Calculated properties

* Nb-doped 2H-MoSe2 (P63/mmc) with 2% of Mo sites substituted (3.2×10²⁰ cm⁻³), bulk layered crystal, periodic array of neutral dopants, at the undoped r2SCAN+rVV10 lattice, site symmetry -6m2: r2SCAN+rVV10 (remark: not checked against measurements) mean bond distance between the niobium atom and its first neighbours 2.569 Å, off-site displacement of the niobium atom 0.00 Å, mean radius R1 of the replaced atom's first coordination shell in the dopant-free host 2.530 Å
* Zn-site-doped ZnO (P63mc, [Nb]/([Nb]+[Zn]) = 2.78%, N_Nb = 1.2×10²¹ cm⁻³), periodic array of neutral dopants, at the undoped r2SCAN lattice, site symmetry m: DFT (r2SCAN) (remark: not checked against measurements; another form is close in energy, and other methods may prefer it) mean bond distance between the niobium atom and its first neighbours 2.026 Å, shortest bond length around Nb 1.992 Å, maximum Nb–ligand bond length 2.108 Å, off-site displacement of the niobium atom 0.29 Å, net magnetic moment per dopant 1.74 Bohr magnetons, mean radius R1 of the replaced atom's first coordination shell in the dopant-free host 1.973 Å
* Nb-doped InGaZnO4 (R3m, 25% of In sites substituted, 3.1×10²¹ cm⁻³), crystal with Ga and Zn in separate layers, periodic array of neutral dopants, at the undoped r2SCAN lattice, site symmetry 3m: DFT (r2SCAN) (remark: not checked against measurements; another form is close in energy, and other methods may prefer it) mean bond distance between the niobium atom and its first neighbours 2.116 Å, shortest bond length around Nb 2.109 Å, maximum Nb–ligand bond length 2.124 Å, off-site displacement of the niobium atom 0.04 Å, net magnetic moment per dopant 1.55 Bohr magnetons, mean radius R1 of the replaced atom's first coordination shell in the dopant-free host 2.188 Å
* Nb-doped 2H-MoS2 (P63/mmc) with 4.17% of Mo sites substituted (7.7×10²⁰ cm⁻³), bulk layered crystal, periodic array of neutral dopants, at the undoped r2SCAN+rVV10 lattice, site symmetry -6m2: r2SCAN+rVV10 (remark: not checked against measurements) mean bond distance between the niobium atom and its first neighbours 2.443 Å, off-site displacement of the niobium atom 0.00 Å, mean radius R1 of the replaced atom's first coordination shell in the dopant-free host 2.405 Å